r2SCAN meta-GGA gives orthorhombic GaRu$_2$Ca$_2$ [Immm, #71] an ε$_2$ at 0.5 eV excluding the intraband (Drude) term of 21, an ε$_2$ at 0.75 eV excluding the intraband (Drude) term of 17, an ε$_2$ at 1 eV excluding the intraband (Drude) term of 19, an ε$_2$ at 1.25 eV excluding the intraband (Drude) term of 18, an ε$_2$ at 1.5 eV excluding the intraband (Drude) term of 19 and an ε$_2$ at 2 eV excluding the intraband (Drude) term of 18.